First-principles data

Within binary-encounter-Bethe (BEB) theory on Hartree-Fock orbitals with an ωB97M-V threshold, gaseous BCl2(OtBu) (name: (tert-butoxy)dichloroborane) (remark: not checked against measurements) is found to have a peak total electron-impact ionisation cross-section of 18.7 Å² and an incident electron energy at maximum ionization cross section of 78 eV.

Within binary-encounter-Bethe (BEB) theory on Hartree-Fock orbitals with an ωB97M-V threshold, gaseous ZrCl2 (name: zirconium dichloride) (remark: not checked against measurements; its ionization threshold is unsure; Hartree-Fock's electronic state may differ from DFT's) is found to have a peak total electron-impact ionisation cross-section of 11.1 Å² and an incident electron energy at maximum ionization cross section of 66 eV.

Within binary-encounter-Bethe (BEB) theory on Hartree-Fock orbitals with an ωB97M-V threshold, gaseous Ga(OiPr) (name: isopropoxogallium) (remark: not checked against measurements) is found to have a peak total electron-impact ionisation cross-section of 12.4 Å² and an incident electron energy at maximum ionization cross section of 78 eV.

Within binary-encounter-Bethe (BEB) theory on Hartree-Fock orbitals with an ωB97M-V threshold, gaseous InMe3(C2H4) (name: (ethylene)trimethylindium) (remark: not checked against measurements) is found to have a peak total electron-impact ionisation cross-section of 18.8 Å² and an incident electron energy at maximum ionization cross section of 73 eV.

gaseous AgF2 (name: silver difluoride) was studied in binary-encounter-Bethe (BEB) theory on Hartree-Fock orbitals with an ωB97M-V threshold (remark: not checked against measurements; Hartree-Fock's electronic state may differ from DFT's), where its peak total electron-impact ionisation cross-section equals 6.33 Å² and its incident electron energy at maximum ionization cross section equals 114 eV.

gaseous BCl3(PH3) (name: trichloro(phosphine)boron) was studied in binary-encounter-Bethe (BEB) theory on Hartree-Fock orbitals with an ωB97M-V threshold (remark: not checked against measurements), where its peak total electron-impact ionisation cross-section equals 15.5 Å² and its incident electron energy at maximum ionization cross section equals 68 eV.

Within binary-encounter-Bethe (BEB) theory on Hartree-Fock orbitals with an ωB97M-V threshold, gaseous Ta(NEt2) (name: (diethylamido)tantalum) (remark: not checked against measurements; its ionization threshold is unsure; Hartree-Fock's electronic state may differ from DFT's) is found to have a peak total electron-impact ionisation cross-section of 19.1 Å² and an incident electron energy at maximum ionization cross section of 68 eV.

gaseous CF3CHFCF3 (name: 1,1,1,2,3,3,3-heptafluoropropane) was studied in binary-encounter-Bethe (BEB) theory on Hartree-Fock orbitals with an ωB97M-V threshold (remark: its ionization threshold is unsure), where its peak total electron-impact ionisation cross-section equals 10.6 Å².

gaseous Si2H5Cl (name: chlorodisilane) was studied in binary-encounter-Bethe (BEB) theory on Hartree-Fock orbitals with an ωB97M-V threshold, where its peak total electron-impact ionisation cross-section equals 11.2 Å².

gaseous GeMe3(iPr) (name: isopropyltrimethylgermane) was studied in binary-encounter-Bethe (BEB) theory on Hartree-Fock orbitals with an ωB97M-V threshold (remark: not checked against measurements), where its peak total electron-impact ionisation cross-section equals 20.4 Å² and its incident electron energy at maximum ionization cross section equals 72 eV.

Within binary-encounter-Bethe (BEB) theory on Hartree-Fock orbitals with an ωB97M-V threshold, gaseous GeFI (name: fluoroiodogermylene) (remark: not checked against measurements) is found to have a peak total electron-impact ionisation cross-section of 9.22 Å² and an incident electron energy at maximum ionization cross section of 62 eV.

Within binary-encounter-Bethe (BEB) theory on Hartree-Fock orbitals with an ωB97M-V threshold, gaseous Fe(CO)4(CNMe) (name: tetracarbonyl(methyl isocyanide)iron) (remark: not checked against measurements; its ionization threshold is unsure; Hartree-Fock's electronic state may differ from DFT's) is found to have a peak total electron-impact ionisation cross-section of 19.1 Å² and an incident electron energy at maximum ionization cross section of 98 eV.